Calculated properties

cubic W [Pm-3n, #223], Fe impurity by RPBE on r²SCAN geometries (remark: the same calculation in r2SCAN missed its lab check on differences between solutes) -> activation energy for vacancy-mediated diffusion at equilibrium, referenced to the most stable site 6.21 eV
cubic Ag [Fm-3m, #225], Fe impurity by optB86b-vdW on r²SCAN geometries (remark: the same calculation in r2SCAN missed its lab check on differences between solutes) -> activation energy for vacancy-mediated diffusion at equilibrium, referenced to the most stable site 1.72 eV
Os [P63/mmc], dissolved Y by r2SCAN meta-GGA (remark: this method missed its lab check on differences between solutes) -> activation energy for vacancy-mediated diffusion at equilibrium, referenced to the most stable site 5.39 eV